Formula & Space group & Method & Result \\
\hline
Rb2CuClF3 & Aea2 & r2SCAN shifted to the HSE06 gap & refractive index in the long-wavelength limit 1.50; ε$_∞$ 2.26; real part of the complex refractive index at 589 nm 1.52; long-wavelength Δn 0.027; Δn at 589 nm 0.027; reciprocal dispersive power 52 \\
InRh$_5$Mg$_6$ & Immm, No. 71 & r²SCAN & mean atomic volume 15.5 Å³/atom \\